Calculations on SnCSi<sub>6</sub> (P-42m, tetragonal) with GFN1-xTB (tight binding) yield a mixing energy relative to SnSi<sub>3</sub> and CSi<sub>3</sub> in the P-4m2 structure of 69.56 meV/atom. With GFN1-xTB (tight binding), we obtain for SnC<sub>3</sub>Si<sub>12</sub> (I-4m2, tetragonal) a mixing energy relative to SnSi<sub>3</sub> and CSi<sub>3</sub> in the P-4m2 structure of 85.96 meV/atom.